Task: estimate the r2SCAN+rVV10 result for the (100) face of TiSi [Cmmm] (slab thickness = 5.4 Å) (remark: doubtful: it includes the strain energy of another functional's geometry).
Answer: surface energy per unit area 1.86 J/m2

Task: estimate the optB88-vdW result for Ba2RhAgN [P4/mmm].
Answer: bulk modulus K 59 GPa

Task: estimate the GGA-PBEsol result for Al at the Zn position in Hf2PdZnGe2 [Pmc2_1] (1 out of 4).
Answer: density of states N(E) averaged over approximately E_F ± 0.4 eV 0.515 states/eV per atom

Q: What does PET-MAD-S 1.6 (machine-learned potential) give for the (010) surface of Sr3InAlSi2 [Imm2] (9.5 Å film)?
A: The surface energy per unit area is 0.88 J/m2.